Computed values

Crystal & Symmetry & System & Functional & Remark & Result \\
\hline
NbRuP & Pnma & dilute Ge solute & r2SCAN meta-GGA & it replaces P & heat of solution at saturation 0.00 eV; change of volume 4.2 Å³ per solute atom \\
hexagonal EuZnSi(10$\bar{1}$0) slab & P6$_3$/mmc, No. 194 & outermost layer a half-occupied layer of Eu, subsurface ZnSi & r2SCAN meta-GGA & - & moment within spheres of topmost atoms (Eu) 6.82 μB \\